First-principles data

At the learned potential, on a structure that it relaxed and DFT didn't level, the (010) surface of CaNiZn2 (Cmcm) shows an adsorption energy of H by a learned potential, on a structure that it relaxed and DFT didn't of -0.39 eV, an adsorption energy of CO by a learned potential, on a structure that it relaxed and DFT didn't of -1.17 eV and an adsorption energy of H less that of CO by a learned potential, on a structure that it relaxed and DFT didn't of 0.78 eV.
According to learned potential, on a structure that it relaxed and DFT didn't, the (001) surface of K9Ca3Rh4Si4 (P4/mmm) has an adsorption energy of H by a learned potential, on a structure that it relaxed and DFT didn't of -0.14 eV, an adsorption energy of CO by a learned potential, on a structure that it relaxed and DFT didn't of -1.05 eV and an adsorption energy of H less that of CO by a learned potential, on a structure that it relaxed and DFT didn't of 0.91 eV.